PBE predicts that InBN2 in R3m has a mh* (harmonic average over directions) of 0.306 m₀.

r²SCAN+D3(BJ) predicts that CuC5N3H4S in P21 (+0.5% biaxial strain in the (001) plane) (remark: doubtful) has a mh* (harmonic average over directions) of 2.100 m₀.

r2SCAN gives Al4P3As in Amm2 (+1.2% uniaxial strain along [010]) a mh* (harmonic average over directions) of 0.360 m₀, an energy difference ΔE with respect to the unstrained lattice of 1.223 meV atom⁻¹ and a stress along the uniaxial loading direction (positive for tension) of 1.540 GPa.

r2SCAN predicts that PbTi2SnO6 in P4mm, No. 99 has a mh* (harmonic average over directions) of 0.515 m₀.